Calculated properties

Task: estimate the DFT-PBEsol result for Ge1 O8 Sc4 (space group C2/m) (on the lattice of Ga4GeO8).
Answer: average nearest-neighbor distance 1.928 Å and average distance from the Sc site to the atoms in its nearest-neighbour shell 2.073 Å